Ir₂Co₅ (C2/m, #12) was studied in DFT-PBEsol, where its density of states within about 0.2 eV of the Fermi energy equals 1.585 states/eV per atom, its spin polarization near the Fermi level equals 0.09 % and its maximum spin magnetic moment on a single atom equals 0.915 μ_B.